{"formula": "orthorhombic Sc-Mn-Pt compound ScMnPt₂", "sg": "Pmmm", "xc": "r2SCAN", "mean Bader charge (Sc) [e]": 1.68, "mean Bader charge (Mn) [e]": 0.94, "mean Bader charge (Pt) [e]": -1.31}
{"formula": "layered perovskite strontium orthotitanate", "xc": "r2SCAN", "bulk modulus [GPa]": 139}
{"formula": "fluorite-type scandium dihydride", "sg": "Fm3̄m", "xc": "r2SCAN", "mean interband ε2 from 800 to 2500 nm": 0.21}
{"formula": "rhombohedral silver cobalt selenide AgCoSe₂", "sg": "R3̄m", "xc": "r²SCAN shifted to the HSE06 gap", "refractive index at long wavelengths": 3.33, "electronic permittivity": 11.1, "refractive index at 589 nm": 4.57, "birefringence at long wavelengths": 0.032, "birefringence at 589 nm": 0.259, "onset of direct absorption at 1 per μm [eV]": 2.00}
{"formula": "tetragonal Cl₁₀NRb₃Ta₂", "sg": "I4/mmm", "xc": "r²SCAN+rVV10", "electron mass (in the ab plane) [m_e]": 1.4, "electron mass (along c) [m_e]": 7.2}
{"formula": "monoclinic Ag₂F₅H₂", "sg": "C2/m", "xc": "r2SCAN", "formation energy [eV/atom]": -1.41}
{"formula": "trigonal potassium chromium chloride KCr₂Cl₆", "sg": "P3̄1m", "xc": "r²SCAN+U+rVV10", "site moments (Cr) [μB]": 3.14}
{"formula": "ThIr3B2", "sg": "P6/mmm", "xc": "r2SCAN", "remark": "metallic, and in good metals electrons carry most of the heat", "bulk over shear modulus": 1.97, "longitudinal sound speed [km/s]": 5.23, "transverse sound speed [km/s]": 2.88, "mean sound speed [km/s]": 3.21, "Debye temperature [K]": 397, "minimum lattice thermal conductivity [W/(m K)]": 1.1}
{"formula": "rhombohedral K₃Se₃TaTe", "sg": "R3m", "xc": "HSE06", "calculated least direct gap [eV]": 2.74, "calculated band gap with spin-orbit coupling [eV]": 2.56, "calculated least direct gap with spin-orbit coupling [eV]": 2.56}
{"formula": "Cs2NaSnOF5", "sg": "I4mm", "xc": "r2SCAN", "energy above hull [meV/atom]": 48, "cohesive energy [eV/atom]": 4.05, "density [g/cm³]": 4.78, "formation energy with spin-orbit coupling [eV/atom]": -2.752}
{"formula": "trigonal manganese iron silicide MnFeSi", "sg": "P3m1", "xc": "r2SCAN", "absorption of a small sphere in water (400 to 700 nm) [μm²/μm³]": 8.9, "absorption of a small sphere in water (700 to 1350 nm) [μm²/μm³]": 3.2}
{"formula": "SrIrAgGe", "sg": "P4/nmm", "xc": "r2SCAN", "mean Bader basin volume (Sr) [Å³]": 19.7, "mean Bader basin volume (Ir) [Å³]": 20.9, "mean Bader basin volume (Ag) [Å³]": 29.0, "mean Bader basin volume (Ge) [Å³]": 22.1}
{"formula": "monoclinic sodium iron tin oxide Na₃Fe₂SnO₆", "sg": "C2", "xc": "r²SCAN+U", "energy above hull [meV/atom]": 1, "density [g/cm³]": 4.86, "formation energy with spin-orbit coupling [eV/atom]": -1.835}
{"formula": "monoclinic barium platinum germanide Ba₂PtGe", "sg": "P2₁/m", "xc": "r2SCAN", "interband ε2 (0.5 eV)": 26, "interband ε2 (0.75 eV)": 12, "interband ε2 (1 eV)": 15, "interband ε2 (1.25 eV)": 20, "interband ε2 (1.5 eV)": 15, "interband ε2 (2 eV)": 10}
{"formula": "Li2PbP2O7", "sg": "R32", "xc": "r²SCAN + SOC", "r2SCAN gap with the coupling [eV]": 4.40}
{"formula": "orthorhombic Sc-Ru-Ga compound ScRu₃Ga₄", "sg": "Pmma", "case": "Mössbauer signal from 99Ru nuclei", "xc": "r2SCAN", "mean isomer shift against Ru metal [mm/s]": -0.57}
{"formula": "monoclinic cesium barium vanadium sulfide CsBaVS₄", "sg": "P2₁/m", "xc": "r²SCAN+rVV10", "quadrupole coupling size (Ba) [MHz]": 39.7, "highest NQR line (Ba) [MHz]": 22.8, "field gradient Vzz (V) [×10²¹ V/m²]": -1.77, "field gradient's asymmetry (V)": 0.70, "quadrupole coupling size (V) [MHz]": 2.22, "highest NQR line (V) [MHz]": 0.452}
{"formula": "monoclinic radium platinum sulfide RaPt₂S₄", "sg": "P2₁/m", "xc": "r²SCAN shifted to the HSE06 gap", "refractive index at long wavelengths": 2.79, "electronic permittivity": 7.81, "refractive index at 589 nm": 3.16, "birefringence at long wavelengths": 0.247, "birefringence at 589 nm": 0.498, "onset of direct absorption at 1 per μm [eV]": 2.31}
{"formula": "orthorhombic Cl₂FNNd₂", "sg": "Ibam", "xc": "r²SCAN shifted to the HSE06 gap", "remark": "4f levels left out", "onset of direct absorption at 1 per μm [eV]": 4.71, "calculated onset above band gap [eV]": 1.06, "onset of direct absorption at 10 per μm [eV]": 4.86, "direct absorption at 589 nm [per μm]": 0.00, "efficiency of an ideal solar cell 0.5 μm thick by direct absorption [%]": 0.0}
{"formula": "orthorhombic V-Ru-Ir compound V₅Ru₆Ir", "sg": "Immm", "xc": "r2SCAN", "elastic constant (C11) [GPa]": 413, "elastic constant (C12) [GPa]": 235, "elastic constant (C13) [GPa]": 202, "elastic constant (C22) [GPa]": 378, "elastic constant (C23) [GPa]": 227, "elastic constant (C33) [GPa]": 406}
{"formula": "Rb3Bi2InS6", "sg": "C2/m", "xc": "r²SCAN+rVV10", "nearest neighbours (In–S) [Å]": 2.68, "nearest neighbours (Bi–S) [Å]": 2.84, "nearest neighbours (Rb–S) [Å]": 3.26}
{"formula": "rhombohedral La-Mn-Al compound La₂MnAl₃", "sg": "R3̄m", "xc": "r2SCAN", "electrons per atom (filled shells, Al 3p)": 2.2, "band centre from the Fermi level (filled shells, Al 3p) [eV]": -2.46}
{"formula": "orthorhombic Mo₂O₈P", "sg": "P2₁2₁2₁", "xc": "r²SCAN+U", "magnetic moment [μB/atom]": 0.09}
{"formula": "cubic barium gadolinium oxide BaGd₂O₄", "sg": "Fd3̄m", "xc": "r2SCAN", "shear modulus [GPa]": 32.2, "Young's modulus [GPa]": 87.7, "Poisson ratio": 0.36, "density [g/cm³]": 6.67, "hydrostatic bulk modulus [GPa]": 107, "universal anisotropy index": 1.0}